Computed values

Formula  Symmetry  Method  Remark  Magnetization M [μB/atom]
ScZr3  Pm-3m  PBEsol  -  0.00
Pt3Te2  Cmcm  r2SCAN+rVV10  -  0.00
Ga2P4Sr3  C2/c  r2SCAN+rVV10  -  0.00
CdMg2Te3  Cc  HSE06  -  0.00
Zn3In2Te6  R3  r2SCAN+rVV10  -  0.00
B4CrW3  Amm2  r2SCAN  -  0.23
GaSr3  P63/m  r2SCAN  -  0.00
Al5CuSe8  F-43m  r2SCAN  -  0.00
La3O3Sb  C2/m  r2SCANh  -  0.00
Dy2S2Te  Pnma  HSE06  4f moments left out  0.00
Ba2InNa2  P4/mbm  r2SCAN  -  0.00
Sc2BiO  P4/nmm  r2SCAN  -  0.00
GaLi6Mg3  P21/m  r2SCAN  -  0.00
Ba2MoNpO6  I4/m  r2SCAN+U  -  0.00
Co2Hf3In3  P-62m  r2SCAN  -  0.00
BaHg2O3  Immm  r2SCAN  -  0.00
AlGeP  R3m  r2SCAN  -  0.00
CsCl-type MgTl  -  r2SCAN  -  0.00
Cd2MgS4Zn  I-4  r2SCAN+rVV10  -  0.00
Se3Sr4  R-3m  PBEsol  -  0.00
nickel metavanadate  C2/c  r2SCAN+U  the magnetic order is undecided  0.22
BaO6TeTi  P312  r2SCAN  -  0.00
Cu4PdTb  P-6m2  r2SCAN  4f moments left out  0.00
BiIn4Te3  I4/mmm  r2SCAN  -  0.00
Sr2Ni  C2/m  r2SCAN  the magnetic order is undecided  0.08
Hf6O  R-3  r2SCAN  -  0.00
BCsN2Na2  I4/mmm  HSE06  -  0.00
Sr4AuZn3  Pmm2  r2SCAN  -  0.00
O10Sn4Ti  P-1  r2SCAN  -  0.00
Pt3ZnB  R-3m  r2SCAN  -  0.00
Cu5Ni3  Cmmm  OFR2  the magnetic order is undecided  0.00
LiO6SbTe  R3  r2SCAN  -  0.00